{"compound": "an adlayer of atomic Cl on Al-terminated D023-ZrAl3(110)", "system": "1.47 nm² cell", "method": "r2SCAN+rVV10//rev-vdW-DF2", "remark": "not checked against measurements; the surface itself rearranges; at best metastable in rev-vdW-DF2; may be far too high, as forms that rebuild the surface were set aside", "integral formation energy per adsorbate at 11.6 nm⁻², referred to gaseous Cl2 [eV]": -2.18}